Calculations on electron-impact dissociative attachment of BFI gas forming BF and I⁻ with CCSD(T)//ωB97X-D3(BJ) (remark: not checked against measurements) yield an Eth (thermochemical, 0 K) of -1.84 eV.
With PBE0-D3(BJ)//ωB97X-D3(BJ), we obtain for the gas-phase ion-pair formation e⁻ + TaCl5(SMe2) → TaCl5⁻ + Me2S⁺ + e⁻ (remark: not checked against measurements) an Eth (thermochemical, 0 K) of 6.92 eV.